{"compound": "Mn3Fe4", "space_group": "R-3m", "system": "(0001) slab, 11.2 Å film", "method": "PET-OMat-S (machine-learned potential)", "surface energy [J/m2]": 2.8}
{"compound": "PbO", "space_group": "Pmn21", "system": "sheet, 2 layers", "method": "HSE06@PBE", "electron affinity [eV]": 2.5}
{"compound": "HfSSe", "space_group": "P2/m", "system": "sheet, 2 layers", "method": "r2SCAN+D3(BJ)", "theoretical band gap [eV]": 1.0}
{"compound": "AlGaO3", "space_group": "R3c", "system": "neutral Al-site vacancy, 40-atom cell, from the pure elements", "method": "DFT-PBE", "remark": "doubtful", "formation energy [eV]": 11.7}
{"compound": "TaNbO5", "space_group": "Cm", "method": "HSE03", "theoretical band gap [eV]": 3.3}
{"compound": "Al4As2PSb", "space_group": "Pm", "method": "GFN1-xTB (tight binding)", "volume [Å³/atom]": 22}
{"compound": "MgCO3", "space_group": "Pnma", "system": "(110) slab, 9.4 Å film", "method": "revTPSS", "remark": "doubtful: it includes the strain energy of another functional's geometry", "surface energy [J/m2]": 0.6}
{"compound": "NiSi2", "space_group": "Fm-3m", "system": "(110) slab, 5.8 Å film", "method": "revPBE", "density of states within about 0.2 eV of the Fermi level [states/eV per atom]": 0.507}
{"compound": "InAl2P2As", "space_group": "P3m1", "system": "neutral Al vacancy (next to 1 As and 3 P), 24-atom cell, from the pure elements", "method": "vdW-DF2", "remark": "doubtful: it includes the strain energy of another functional's geometry", "formation energy [eV]": 4.2}
{"compound": "TiHf2Si6", "space_group": "C222", "method": "DFT-PBE", "density of states within about 0.4 eV of the Fermi level [states/eV per atom]": 0.389}
{"compound": "HfPt2S6", "space_group": "C2/m", "system": "sheet, 1 layer", "method": "PBE+D3(BJ)", "theoretical band gap [eV]": 1.3}
{"compound": "ThCr2Si2-type LaPd2As2", "method": "MACE-MPA-0 (machine-learned potential)", "volume [Å³/atom]": 20}
{"compound": "SnPt2S6", "system": "sheet", "method": "DFT (r2SCAN)", "electron affinity [eV]": 4.7}
{"compound": "L12 AuCu3", "system": "(111) slab, 6.4 Å film", "method": "DFT-PBE", "work function [eV]": 4.6}
{"compound": "Na2PdAs2", "space_group": "Cmcm", "system": "(100) surface, 12.0 Å film", "method": "DFT-PBE", "electron affinity [eV]": 3.0}
{"compound": "In2GaP3", "space_group": "Imm2", "system": "(010) slab, 18.2 Å film", "method": "DFT (r2SCAN)", "ionization energy [eV]": 5.3}
{"compound": "Ta2WMo2", "space_group": "C2/m", "method": "EAM (force field)", "volume [Å³/atom]": 17}
{"compound": "RuRh2Co3", "space_group": "P3m1", "method": "DFT (r2SCAN)", "density of states within about 0.4 eV of the Fermi level [states/eV per atom]": 1.064, "spin polarisation near the Fermi level [%]": -23.64, "largest spin moment on one atom [μB]": 2.015}
{"compound": "Ba2LiOsO6", "space_group": "Fm-3m", "system": "neutral O vacancy, 30-atom cell, from the pure elements", "method": "DFT (LDA)", "formation energy [eV]": 3.7}
{"compound": "fcc Fe", "space_group": "Fm-3m", "system": "(001) surface, 5.2 Å film", "method": "DFT-PBE", "remark": "not the ground state", "work function [eV]": 4.8, "expt.": "Fe (γ, Fm-3m): work function 4.68 eV (flagged relatively uncertain, photoemission)"}
{"compound": "NaSi2", "space_group": "P4132", "method": "PET-OMat-S+D3(BJ) (machine-learned potential)", "remark": "doubtful: the cell isn't fully relaxed", "volume [Å³/atom]": 21}
{"compound": "Nb2CN", "space_group": "R-3m", "system": "(11-20) slab, 9.4 Å film", "method": "DFT-PBEsol", "surface energy [J/m2]": 2.9}
{"compound": "2H-PbI2", "space_group": "P-3m1", "system": "sheet, 4 layers", "method": "DFT (LDA)", "electron affinity [eV]": 4.0}
{"compound": "NbWSe3Te", "space_group": "P3m1", "system": "neutral Te-site vacancy, 24-atom cell", "method": "PBE+D3(BJ)", "mean outward shift of the defect site's first shell of neighbours [Å]": 0.146, "largest shift of a host atom [Å]": 0.285}
{"compound": "delta-WN", "space_group": "P-6m2", "system": "(11-20) surface, 7.2 Å film", "method": "DFT-PBE", "surface energy [J/m2]": 1.8}
{"compound": "InGaSe2", "space_group": "R3m", "system": "sheet, 1 layer", "method": "r2SCAN+D4", "remark": "doubtful", "electron affinity [eV]": 4.3}
{"compound": "HfZrC2", "space_group": "R-3m", "system": "neutral antisite Zr on the Hf sublattice, 28-atom cell, from the pure elements", "method": "DFT-PBE", "remark": "doubtful: it includes the strain energy of another functional's geometry", "formation energy [eV]": 0.2}
{"compound": "Sc3InN4", "space_group": "R-3m", "system": "(11-20) slab, 8.0 Å film", "method": "DFT-PBE", "ionization energy [eV]": 3.4}
{"compound": "alpha-CsHF2", "space_group": "I4/mcm", "system": "(100) slab, 9.2 Å film", "method": "DFT-PBEsol", "surface energy [J/m2]": 0.2}
{"compound": "TiS2", "space_group": "P-3m1", "system": "sheet, 2 layers", "method": "PBE+D3(BJ)", "cleavage energy [J/m2]": 0.6}
{"compound": "PdNiSi2", "space_group": "Pmn21", "system": "(010) slab, 21.5 Å film", "method": "PET-OMAD-S (machine-learned potential)", "surface energy [J/m2]": 1.8}
{"compound": "PbZnSeTe", "space_group": "R3m", "system": "sheet, 2 layers", "method": "PBE+D3(BJ)", "remark": "doubtful", "ionization energy [eV]": 5.4}